First-principles data

PBEsol run on tetragonal Li2ZnSnSe4 in #82, -1% (001) biaxial strain finished: mh* (harmonic average over directions) = 0.406 m_e